Calculated properties

We ran SevenNet-l3i5 (machine-learned potential) on rhombohedral Ca₃AsPO₈ (space group R3m, No. 160) (remark: doubtful: the cell and its end members may not have kept one structure) and found that its energy of mixing from Ca3P2O8 and Ca3As2O8 in the R-3m structure is 10.93 meV/atom.